Calculated properties

At the LDA level, the (010) face of CoFe (space group Cmmm, orthorhombic) (4.0 Å thick film) shows a work function of 5.23 eV.
At the GGA-PBEsol level, the (001) face of ullmannite-type NiSbSe (6.0 Å thick film) shows a work function of 4.59 eV.
According to r2SCAN+SOC, the (100) face of TiWO4 (space group I-4m2, tetragonal) (7.8 Å thick film) has a work function of 3.65 eV.
At the GGA-PBEsol level, the (010) face of Ca2AgGa (space group Amm2, orthorhombic) (4.1 Å thick film) shows a work function of 2.60 eV.
At the GGA-PBEsol level, a thin film exposing the (110) face of tin (≈12 Å thick, Sn → Ge substitution at the outermost Sn sites) shows a work function of 4.69 eV.
At the GGA-PBE level, the (100) surface of Y2AlSi2 (space group Immm) (8.2 Å film) shows a work function of 3.66 eV.
According to GGA-PBE, the (11-20) surface of Nb2C (space group P-3m1) (6.3 Å film) has a work function of 3.34 eV.
At the r2SCAN+rVV10 level, Al substituting for Ge in a sheet of GeS (1 in 16) shows a work function of 3.75 eV.
According to rev-vdW-DF2, a 2D slab of CdFeCl4 (space group C2/m, monoclinic) (1L) has a work function of 5.72 eV.
At the r²SCAN level, a thin film exposing the (0001) face of silver (~10 Å thick) shows a work function of 4.42 eV.
According to GGA-PBEsol, a thin film exposing the (110) face of magnesium oxide (≈10 Å thick, Mg → Ni substitution at the outermost Mg sites) has a work function of 5.62 eV.
According to GGA-PBEsol, the (100) face of WMoSi4 (space group C2/m, monoclinic) (4.1 Å thick film) has a work function of 4.66 eV.